First-principles data

alpha-Al2O3 (R-3c), Ta on the Al site, charge -3, spin 1/2, about C1 symmetry, nucleus: Al with 6 O at 1.72 to 2.02 Å, 3.5 Å from the atom with the most spin
functional: r2SCAN on HSE06 geometries
remark: this charge is never the stable one
²⁷Al nuclear quadrupole coupling constant (NQCC): -10.1 MHz
atomic spin population (Voronoi partitioning): 0.002 electrons